Calculated properties

We ran r2SCAN on a Zn atom (bonded to 5 O; to 4 O without the defect; 3.75 Å from the defect) at interstitial H (charge -1; as H on metal; nearest metals Ga at 1.8 Å, Zn at 1.8 Å, Zn at 2.8 Å, In at 2.9 Å and Ga at 3.1 Å) in a-In–Ga–Zn–O with cation ratio In:Ga:Zn = 1:3:2 (remark: not checked against measurements; a learned potential made the glass; usually not the lowest form at this charge; without the cell's charged background, about 0.2 eV higher per unit of positive charge; with the core hole its sign may differ) and found that its initial-state Zn 1s core-level binding energy shift relative to the Zn average in the defect-free film is 0.13 eV and its defect-induced initial-state shift in the Zn 1s binding energy of the same atom is -0.18 eV.
We ran r2SCAN on r2SCAN+rVV10 geometries on the reaction Si-O + H2S → Si-SH + H-O of one molecule with one Si-O bond in amorphous carbon-doped silicon oxide (SiCOH) with a methyl/Si molar ratio of unity (represented by Si22C22O33H66) (one bond chosen as representative, 1.62 Å long, coordination 3 O + 1 C at the attacked Si and 2 Si at the leaving O, angle at that O 148°) (remark: the same calculation in r2SCAN+rVV10 missed its lab check on reaction energies; the glass is a bond-switching model) and found that its overall reaction energy from the free gas molecule and guest-free glass to the product (negative if downhill) is 1.12 eV.
When a pair made of a gallium-on-tin substitution and an aluminum-on-tin substitution in tetragonal rutile O2Sn (charge -1, spin 1/2, about Cs symmetry, nucleus: Sn with 6 O at 2.04 to 2.11 Å, 3.6 Å from the atom with the most spin) is calculated with HSE06 (remark: the isotropic part lacks core polarization), the tin-119 hyperfine tensor eigenvalue with the smallest absolute value is 12.7 MHz, the ¹¹⁹Sn hyperfine A-tensor eigenvalue with the second-largest absolute value is 14.0 MHz and the largest-magnitude principal value of the ¹¹⁹Sn hyperfine tensor is 14.4 MHz.
When the reaction Ir(C2H4)2(Cp)* + O* → Ir(C2H4)2* + cyclo[CH(O)CHCHCHCH]* on Ir(100) is calculated with rev-vdW-DF2 (remark: this method puts whole depositions too far uphill; a bond is so stretched that an adsorbate may be little more than its pieces), the ΔE of reaction with adsorbates at infinite separation is -3.36 eV.
When a pair made of a magnesium-on-gallium substitution and a germanium-on-gallium substitution in monoclinic Ga2O3 (charge +1, spin 1/2, on the Ga site with 4 O at a mean 1.84 Å and the Ga site with 6 O at a mean 2.00 Å, about C1 symmetry, nucleus: Ga with 4 O at 1.82 to 1.90 Å, 1.9 Å from the atom with the most spin, the lower in isotropic coupling's size of 2 such) is calculated with DD-PBE0 on HSE06 geometries, the nuclear quadrupole coupling constant (NQCC) of gallium-69 is 31.1 MHz and the ∫(ρ↑ − ρ↓) dV over the atom's Voronoi cell is -0.005 electrons.
We ran ωB97M-V/C-PCM//B3LYP-D4 on the aqueous cleavage of the Si-O bond of Si(OH)2F-OSi(OH)3 (a cluster model of SiO2) by HF (no further explicit waters, etchant at 1 mol/L, associative path) (remark: this method missed its lab check; the change with temperature is unreliable) and found that its log10 k (Eyring, per bond, k in s⁻¹, 80 °C, 1 M etchant) is -2.9.
We ran transition-state theory on HSE06-D3(BJ)//r2SCAN+rVV10 on the reaction Si-H* + AlMe3 → Si-AlMe2* + CH4 (ligand exchange on a hydrogen-ended surface) on silicon (110) surface with one Si–H bond per top-layer atom (slab area 1.25 nm² per cell) (remark: not checked against measurements) and found that its base-10 log of the elementary-step rate constant, in s⁻¹, from the adsorbed initial state at 300 °C is 3.0 and its base-10 log of the elementary-step rate constant, in s⁻¹, from the adsorbed initial state at 400 °C is 4.5.
We ran r2SCAN+rVV10//rev-vdW-DF2 on Al(CH3)* + H* → Al* + CH4* on Al/Ru-terminated RuAl(110) (remark: the same calculation in rev-vdW-DF2 missed its lab check; the slab's lower magnetic state isn't used) and found that its Ea relative to separately adsorbed reactants is 1.89 eV.
When an In atom (bonded to 5 O at 2.05 to 2.29 Å) in amorphous indium gallium oxide with an atomic In:Ga ratio of 1:2 (defect-free, melt-quenched sample 8) is calculated with r2SCAN with semicore states (remark: such values missed their lab check, which had only other elements; a learned potential made the glass), the ¹¹⁵In C_Q is -93 MHz.
We ran BEEF-vdW on rescaled rev-vdW-DF2 geometries on TiN(100) with one Ti at 2.2 Å depth replaced by Ta (remark: the same calculation in rev-vdW-DF2 missed its lab check on pure metals) and found that its energy to replace one titanium atom with tantalum using the elemental solids as reservoirs is 1.64 eV.
When the transition state of the gas-phase abstraction Sb(N(CH3)2)3 + O → Sb(CH3NCH2)(N(CH3)2)2 + OH (triplet path) is calculated with ωB97X-D3(BJ), the distance between the C and H atoms of the bond being broken is 1.26 Å, the Mayer bond order of the breaking C–H bond is 0.67, the O-H distance (forming bond) is 1.44 Å and the Mayer bond order of the forming O-H bond is 0.26.
We ran HISS on a pair made of an interstitial nitrogen atom and a titanium-on-hafnium substitution in baddeleyite-type HfO2 (net magnetization 1 μB (q = 0), 0 μB (q = -1)) (remark: one charge is never the lowest (negative U); such barriers missed their lab check, and real ones can be far lower) and found that its classical thermal barrier for electron capture from the 1D configuration-coordinate model, starting charge state 0 is 0.58 eV and its Marcus electron-capture barrier, q = 0 is 0.51 eV.
When a pair made of an oxygen vacancy and a magnesium-on-zirconium substitution in m-O2Zr (charge -2, on the O site with 4 Zr at 2.15 to 2.27 Å, atom: Zr with 6 O at 2.09 to 2.22 Å, 2.1 Å from the defect) is calculated with PBEsol ΔSCF on r2SCAN geometries (remark: such values missed their lab check, which had only other elements), the change in zirconium 3d binding energy from its perfect-crystal value is -1.27 eV.
We ran PBE0-D3(BJ) on a saddle from the learned potential OrbMol-v2 on the metathesis reaction RuF5 + Al(CH3)2Cl → RuClF4 + Al(CH3)2F in the gas phase (remark: not checked against measurements; DFT didn't confirm this saddle) and found that its transition-state electronic energy relative to the separated reactants (quartet path, step 2 of 2) is -178.2 kJ/mol.
We ran r2SCAN with a full core hole on an O atom (neighbours Ga at 1.93 Å (which has 4 O), In at 2.14 Å (4 O), Ga at 2.22 Å (5 O), In at 2.24 Å (5 O)) in amorphous In-Ga oxide (In:Ga = 3:1) (defect-free, quenched sample 7, 1 eV broadening, energy scale calibrated to ZnO's measured peak) (remark: such values missed their lab check; a learned potential made the glass) and found that its O K-edge XANES onset energy at σ = 0.25 Mb is 532.20 eV, its O K-edge XAS centroid (528–548 eV) is 538.22 eV, its position of the 1st of 3 absorption peaks at the O K edge is 534.4 eV, its O K-edge absorption peak energy (2nd of 3 peaks) is 536.9 eV and its O K-edge XAS peak energy E_peak (3rd of 3) is 539.1 eV.
We ran r2SCAN on Rh in No. 225 (uniaxial deformation normal to the (110) planes, Poisson effect suppressed) (remark: run without spin, though a magnetic state lies lower at the highest stress; past the first instability in r2SCAN) and found that its minimum phonon frequency over q-points commensurate with a small supercell at a tensile strain of 12% (excluding acoustic modes at Γ, imaginary given as negative) is -0.58 THz and its minimum phonon frequency over q-points commensurate with a small supercell at a tensile strain of 21% (excluding acoustic modes at Γ, imaginary given as negative) is -2.05 THz.
When substitutional calcium in Mo in No. 229 is calculated with r2SCAN (remark: not checked against measurements), the heat of solution of Ca from bulk calcium is 2.82 eV.
We ran r2SCAN+rVV10 on the reaction Ge-O + CH3OH → Ge-OCH3 + H-O of one molecule with one Ge-O bond in a-GeO2 (single typical site, bond length 1.76 Å, target Ge coordination: 4 O, leaving O coordination: 2 Ge, bond angle at O: 126°, molecule alongside but not yet reacted) (remark: a learned potential made the glass) and found that its Bader charge on the attacked Ge atom is 2.51 e, its Bader charge on the leaving O atom is -1.24 e, its net atomic charge of the molecule's O from Bader analysis is -1.20 e and its Bader charge on the transferred H atom is 0.66 e.
We ran r2SCAN+rVV10 on RuCp2 adsorbed on GaN(0001), with three Cl for every four top Ga atoms (coverage 0.95 × 10¹⁴ cm⁻², molecular state) (remark: the gap nearly closes, so it's sensitive to the cell and method; the slab has an unscreened polarization field) and found that its surface distortion energy is 0.00 eV, its adsorbate distortion energy is 0.00 eV, its interaction energy between the deformed adsorbate and the deformed surface is -0.46 eV and its nonlocal dispersion component of E_ads is -0.38 eV.
We ran r2SCAN+rVV10 on the removal of one surface atom as CF4(g) on initially bare 4H-SiC(11-20), after adsorbing 11.2 HF per nm² (1.07 nm² cell) (remark: not checked against measurements; a rebuilt layer, which a real surface needn't reach; an upper bound) and found that its energy cost of removal at the easiest site found, with any ligands abstracted from the surface is 10.49 eV.
When Cl substituting for Si at the Σ11 (113)[1-10] symmetric tilt grain boundary in fluorite CoSi2 (1.07 solute atoms per nm²) is calculated with PBEsol (remark: not checked against measurements), the minimum E_seg with respect to an equivalent bulk CoSi2 site (negative if bound) is -0.81 eV.
When an interstitial Ba in p-OSG (SiCOH), CH3/Si = 2/3 (midgap Fermi level) is calculated with DD-PBE0 on r2SCAN geometries (remark: not checked against measurements; the glass is a bond-switching model), the stable charge state q is 2 e.
We ran optB88-vdW//rev-vdW-DF2 on Si3H8(ads) → SiH3SiHSiH3(ads) + H(ads) on tetragonal WSi2(112) (Si termination, Si precoverage 9.6 nm⁻²) (cell cross-section 1.24 nm^2) (remark: the same calculation in rev-vdW-DF2 missed its lab check on clean surfaces' barriers) and found that its energy barrier for the surface reaction from the adsorbed initial state is 0.37 eV and its ETS relative to the gas-phase reactant is -0.50 eV.
We ran LAK on r2SCAN geometries on an O atom (bonded to 3 In and 1 Zn at 1.96 to 2.37 Å) in a-In–Ga–Zn–O with cation ratio In:Ga:Zn = 2:1:3 (defect-free, melt-quenched sample 6) (remark: such values missed their lab check; a learned potential made the glass) and found that its nuclear quadrupole coupling constant C_Q of ¹⁷O is 2.55 MHz.